{"compound": "rhombohedral ordered Cd0.75Zn0.25S", "space_group": "No. 160", "system": "(11-20) slab, 10.1-Å-thick slab", "method": "HSE06", "mean distance to the nearest neighbour [Å]": 2.430, "distance between the film's outermost nuclei [Å]": 8.642, "shortest distance between two atoms [Å]": 2.265}
{"compound": "trigonal AcScTeO6", "space_group": "No. 149", "system": "(11-20) slab, 10.7-Å-thick slab", "method": "HSE06", "mean distance to the nearest neighbour [Å]": 1.956, "distance between the film's outermost nuclei [Å]": 9.883, "shortest distance between two atoms [Å]": 1.815}
{"compound": "rhombohedral RuIr2Co2", "space_group": "No. 166", "system": "(10-11) slab, 9.1-Å-thick slab", "method": "r2SCAN", "mean distance to the nearest neighbour [Å]": 2.515, "distance between the film's outermost nuclei [Å]": 8.141, "shortest distance between two atoms [Å]": 2.442}
{"compound": "monoclinic CdSnGe2O6", "space_group": "No. 15", "system": "(001) slab, 7.9-Å-thick slab", "method": "PBEsol", "mean distance to the nearest neighbour [Å]": 1.817, "distance between the film's outermost nuclei [Å]": 6.517, "shortest distance between two atoms [Å]": 1.679}
{"compound": "HfCu2", "space_group": "I4/mmm", "system": "(110) surface, 4.6 Å film", "method": "r2SCAN", "mean distance to the nearest neighbour [Å]": 2.561, "distance between the film's outermost nuclei [Å]": 2.377, "shortest distance between two atoms [Å]": 2.512}
{"compound": "tetragonal ScMn2Al5", "space_group": "No. 139", "system": "(100) slab, 5.9-Å-thick slab", "method": "r2SCAN", "mean distance to the nearest neighbour [Å]": 2.691, "distance between the film's outermost nuclei [Å]": 4.204, "shortest distance between two atoms [Å]": 2.588}
{"compound": "tetragonal Sc5In2Al", "space_group": "No. 139", "system": "(100) slab, 6.7-Å-thick slab", "method": "r2SCAN", "mean distance to the nearest neighbour [Å]": 3.010, "distance between the film's outermost nuclei [Å]": 4.657, "shortest distance between two atoms [Å]": 2.858}
{"compound": "rhombohedral ordered Cd0.2Zn0.8Se0.2Te0.8", "space_group": "No. 160", "system": "(11-20) slab, 8.6-Å-thick slab", "method": "HSE06", "mean distance to the nearest neighbour [Å]": 2.577, "distance between the film's outermost nuclei [Å]": 7.582, "shortest distance between two atoms [Å]": 2.401}
{"compound": "SrNiGa3", "space_group": "I4mm", "system": "(100) surface, 10.7 Å film", "method": "r2SCAN", "mean distance to the nearest neighbour [Å]": 2.564, "distance between the film's outermost nuclei [Å]": 8.834, "shortest distance between two atoms [Å]": 2.366}
{"compound": "MgZnS2", "space_group": "Pnma", "system": "(001) surface, 13.7 Å film", "method": "HSE06", "mean distance to the nearest neighbour [Å]": 2.343, "distance between the film's outermost nuclei [Å]": 12.07, "shortest distance between two atoms [Å]": 2.300}
{"compound": "orthorhombic ZrPt4Pd", "space_group": "No. 63", "system": "(010) slab, 5.9-Å-thick slab", "method": "r2SCAN", "mean distance to the nearest neighbour [Å]": 2.755, "distance between the film's outermost nuclei [Å]": 3.996, "shortest distance between two atoms [Å]": 2.735}
{"compound": "orthorhombic NbRu6Al5", "space_group": "No. 71", "system": "(001) slab, 12.7-Å-thick slab", "method": "r2SCAN", "mean distance to the nearest neighbour [Å]": 2.579, "distance between the film's outermost nuclei [Å]": 10.63, "shortest distance between two atoms [Å]": 2.557}
{"compound": "face-centered cubic Zr", "system": "(110) slab, 11.0-Å-thick slab", "method": "r2SCAN", "mean distance to the nearest neighbour [Å]": 3.108, "distance between the film's outermost nuclei [Å]": 9.323, "shortest distance between two atoms [Å]": 3.070}
{"compound": "hexagonal Ni2Sn", "space_group": "No. 194", "system": "(10-10) slab, 11.0-Å-thick slab", "method": "r2SCAN", "mean distance to the nearest neighbour [Å]": 2.486, "distance between the film's outermost nuclei [Å]": 10.13, "shortest distance between two atoms [Å]": 2.385}
{"compound": "Ag2AsS3", "space_group": "Imm2", "system": "(010) surface, 17.1 Å film", "method": "r2SCAN", "mean distance to the nearest neighbour [Å]": 2.339, "distance between the film's outermost nuclei [Å]": 15.12, "shortest distance between two atoms [Å]": 2.190}
{"compound": "Zr4Zn3Al", "space_group": "P4/mmm", "system": "(110) surface, 6.5 Å film", "method": "r2SCAN", "mean distance to the nearest neighbour [Å]": 2.872, "distance between the film's outermost nuclei [Å]": 4.385, "shortest distance between two atoms [Å]": 2.841}
{"compound": "Ca2Mg3Ir", "space_group": "P63/mmc", "system": "(10-10) surface, 10.2 Å film", "method": "r2SCAN", "mean distance to the nearest neighbour [Å]": 2.935, "distance between the film's outermost nuclei [Å]": 8.387, "shortest distance between two atoms [Å]": 2.765}
{"compound": "GaAl4P2As3", "space_group": "Imm2", "system": "(100) surface, 4.0 Å film", "method": "HSE06", "mean distance to the nearest neighbour [Å]": 2.335, "distance between the film's outermost nuclei [Å]": 3.111, "shortest distance between two atoms [Å]": 2.281}
{"compound": "hexagonal Ti3Pd3Ge2Si", "space_group": "No. 189", "system": "(10-10) slab, 5.7-Å-thick slab", "method": "r2SCAN", "mean distance to the nearest neighbour [Å]": 2.522, "distance between the film's outermost nuclei [Å]": 4.107, "shortest distance between two atoms [Å]": 2.427}
{"compound": "hexagonal Co2Sn3", "space_group": "No. 194", "system": "(0001) slab, 18.9-Å-thick slab", "method": "r2SCAN", "mean distance to the nearest neighbour [Å]": 2.538, "distance between the film's outermost nuclei [Å]": 16.98, "shortest distance between two atoms [Å]": 2.431}
{"compound": "rhombohedral MgTiN2", "space_group": "No. 166", "system": "(10-10) slab, 4.3-Å-thick slab", "method": "r2SCAN", "mean distance to the nearest neighbour [Å]": 1.927, "distance between the film's outermost nuclei [Å]": 4.077, "shortest distance between two atoms [Å]": 1.753}
{"compound": "triclinic Pb2CdS2Se", "space_group": "No. 1", "system": "(010) slab, 8.4-Å-thick slab", "method": "HSE06", "mean distance to the nearest neighbour [Å]": 2.678, "distance between the film's outermost nuclei [Å]": 7.314, "shortest distance between two atoms [Å]": 2.581}
{"compound": "tetragonal V2Pd3", "space_group": "No. 139", "system": "(110) slab, 5.7-Å-thick slab", "method": "r2SCAN", "mean distance to the nearest neighbour [Å]": 2.545, "distance between the film's outermost nuclei [Å]": 3.998, "shortest distance between two atoms [Å]": 2.491}
{"compound": "tetragonal CrRh2", "space_group": "No. 141", "system": "(001) slab, 22.6-Å-thick slab", "method": "PBEsol", "mean distance to the nearest neighbour [Å]": 2.607, "distance between the film's outermost nuclei [Å]": 20.68, "shortest distance between two atoms [Å]": 2.585}
{"compound": "RbZnP", "space_group": "P-6m2", "system": "(11-20) surface, 6.1 Å film", "method": "HSE06", "mean distance to the nearest neighbour [Å]": 2.608, "distance between the film's outermost nuclei [Å]": 5.128, "shortest distance between two atoms [Å]": 2.209}
{"compound": "orthorhombic ordered Ge0.5Si0.5O2", "space_group": "No. 65", "system": "(010) slab, 15.3-Å-thick slab", "method": "HSE06", "mean distance to the nearest neighbour [Å]": 1.791, "distance between the film's outermost nuclei [Å]": 14.56, "shortest distance between two atoms [Å]": 1.687}
{"compound": "cubic SnPo", "space_group": "No. 216", "system": "(110) slab, 12.7-Å-thick slab", "method": "r2SCAN", "mean distance to the nearest neighbour [Å]": 3.061, "distance between the film's outermost nuclei [Å]": 9.385, "shortest distance between two atoms [Å]": 3.018}
{"compound": "rhombohedral SrCaPtAl", "space_group": "No. 160", "system": "(11-20) slab, 6.5-Å-thick slab", "method": "r2SCAN", "mean distance to the nearest neighbour [Å]": 2.756, "distance between the film's outermost nuclei [Å]": 4.525, "shortest distance between two atoms [Å]": 2.362}
{"compound": "InGa4P2Sb3", "space_group": "R3m", "system": "(11-20) surface, 6.3 Å film", "method": "r2SCAN", "mean distance to the nearest neighbour [Å]": 2.484, "distance between the film's outermost nuclei [Å]": 4.924, "shortest distance between two atoms [Å]": 2.310}
{"compound": "hexagonal TiS", "space_group": "No. 194", "system": "(11-20) slab, 11.2-Å-thick slab", "method": "r2SCAN", "mean distance to the nearest neighbour [Å]": 2.410, "distance between the film's outermost nuclei [Å]": 10.16, "shortest distance between two atoms [Å]": 2.298}
{"compound": "NpN", "space_group": "Fm-3m", "system": "(001) surface, 14.4 Å film", "method": "PBEsol", "mean distance to the nearest neighbour [Å]": 2.354, "distance between the film's outermost nuclei [Å]": 11.89, "shortest distance between two atoms [Å]": 2.297}
{"compound": "monoclinic Cs2PbZn2S4", "space_group": "No. 12", "system": "(010) slab, 8.1-Å-thick slab", "method": "HSE06", "mean distance to the nearest neighbour [Å]": 2.591, "distance between the film's outermost nuclei [Å]": 6.475, "shortest distance between two atoms [Å]": 2.193}